DFT results

1. (2×1)-reconstructed Si(100) with each dimer atom capped by a single Cl compared with amorphous SiO2 bearing 4.1 OH/nm², initial uptake of (tert-butyl)phosphine with no inhibitor, precursor gas at 10 Pa: transition-state theory on HSE06-D3(BJ)//r2SCAN+rVV10 (no better than guessing on published processes) (remark: r2SCAN+rVV10 missed its lab check on sticking probabilities; first steps on ideal surfaces, not a film's selectivity; one patch of a glass that a learned potential made; the limits are for a further step that takes 1 s or no time; the slab has a lower form; this approach missed its lab check on selectivity; uptake on Cl-terminated Si is rough; uptake on SiO2 may be too low) log10 relative uptake rate (Cl-terminated Si vs. SiO2, 400 °C, lower limit) 6.9, log10 relative uptake rate (Cl-terminated Si vs. SiO2, 500 °C, lower limit) 6.0, log10 relative uptake rate (Cl-terminated Si vs. SiO2, 600 °C, lower limit) 5.3, upper bound on log10 of the ratio of the uptake rate on Cl-terminated Si to that on SiO2 at 400 °C 9.3, upper bound on log10 of the ratio of the uptake rate on Cl-terminated Si to that on SiO2 at 500 °C 8.1, upper bound on log10 of the ratio of the uptake rate on Cl-terminated Si to that on SiO2 at 600 °C 7.1